r²SCAN+rVV10 run on Nb12Sb7Te21 (R3m) finished: shear elastic modulus = 70 GPa, E = 170 GPa
r2SCAN run on orthorhombic GdTiO3 finished: shear elastic modulus = 81 GPa, E = 213 GPa
r2SCAN run on Ca4NiGe3 (C2/m) finished: shear elastic modulus = 29 GPa, E = 73 GPa
LDA run on Zr2Ni2InSb (P-4m2) finished: shear elastic modulus = 80 GPa, E = 203 GPa
r²SCAN+U+rVV10 run on CuSeO4 (Pnma) finished: shear elastic modulus = 27 GPa, E = 73 GPa
r²SCAN+rVV10 run on Mg2CdO3 (C2/m) finished: shear elastic modulus = 92 GPa, E = 232 GPa
r2SCAN run on CdSnS2 (Pnma) finished: shear elastic modulus = 18 GPa, E = 46 GPa
r2SCAN run on LiHgSn2P2 (P-3m1) finished: shear elastic modulus = 12 GPa, E = 33 GPa
r2SCAN run on KSnP (P6_3mc) finished: shear elastic modulus = 17 GPa, E = 43 GPa
r2SCAN run on Ni2Al5Se2 (R-3m) finished: shear elastic modulus = 24 GPa, E = 60 GPa
r2SCAN run on KTlLa4O4Te3 (P4/mmm) finished: shear elastic modulus = 20 GPa, E = 52 GPa
r2SCAN run on MgTi2N3 (C2/m) finished: shear elastic modulus = 193 GPa